DFT results

When the (111) face of delta′-Al₃Li (d_slab = 20.9 Å) is calculated with DFT (PBE), the density of states within about 0.2 eV of the Fermi energy is 0.394 states/eV per atom. We ran DFT (PBEsol) on the (11-20) face of CNZr₂ (R-3m) (d_slab = 8.2 Å) and found that its density of states within about 0.2 eV of the Fermi energy is 0.265 states/eV per atom. We ran DFT (PBEsol) on Sb substituting for Si in Mg2SnSiO6 (R3) (1 in 4) and found that its total magnetic moment per cell is 0.926 Bohr magnetons and its highest spin magnetic moment among all atomic sites is 0.203 Bohr magnetons. We ran DFT (PBE) on the (0001) face of Li-Al compound Li₃Al₂ (R-3m) (d_slab = 14.1 Å) and found that its density of states within about 0.2 eV of the Fermi energy is 0.471 states/eV per atom. When a (100)-oriented slab of Ta-Ga-Al compound TaGa₂Al (thickness ≈ 8 Å, Tl substituted for the outermost Al) is calculated with MS2, the work function is 4.4 eV. When the (110) face of V-Zn-Al compound V₂ZnAl (P4/mmm) (d_slab = 5.5 Å) is calculated with DFT (PBE), the γ_surf is 2.1 J/m^2. We ran DFT (PBE) on the (111) face of cuprite Cu₂O (d_slab = 9.9 Å) and found that its mean NN distance is 1.869 angstrom and its shortest interatomic contact is 1.842 angstrom. We ran DFT (PBEsol) on a neutral Al vacancy in AlCu (R-3m) (32-atom cell, Al-rich) and found that its defect formation enthalpy ΔHf is 1.2 eV. We ran DFT (PBEsol) on the (010) surface of CoAs (Pnma) (6.9 Å film) and found that its density of states within about 0.4 eV of the Fermi energy is 0.859 states/eV per atom. When neodymium gallium oxide (NdGaO₃) (R-3c) is calculated with r2SCAN+rVV10, the magnetic moment is 0.6 μB/atom. When titanium indium oxide (Ti₃InO₆) (R3) is calculated with DFT-LDA, the magnetic moment is 0.2 μB/atom. We ran revPBE+D3(BJ) on rubidium magnesium zinc fluoride (Rb₂MgZnF₆) (P4/mmm) and found that its calculated E_gap is 4.8 eV. We ran PBEsol+D3(BJ) on a free-standing 2D crystal of magnesium tin bromide (Mg₂SnBr₆) and found that its ionization energy is 6.5 eV. We ran PW91 on the (001) face of CN₂Nb₂V (I4/mmm) (d_slab = 20.0 Å) and found that its density of states within about 0.2 eV of the Fermi energy is 0.550 states/eV per atom. When a neutral vacant Cr site (Va_Cr) (4-fold site) in chromium fluoride (Cr₂F₅) (C2/c) (28-site supercell) is calculated with HSEsol (remark: doubtful), the calculated largest energy gap near the Fermi level is 2.106 eV. We ran r2SCAN meta-GGA on As replacing Si (As_Si) (next to 4 Co, 2 Ni and 2 Si) in cobalt nickel silicide (CoNiSi₂) (Pmc2₁) (1/16 substitution) and found that its density of states within about 0.4 eV of the Fermi energy is 0.295 states/eV per atom.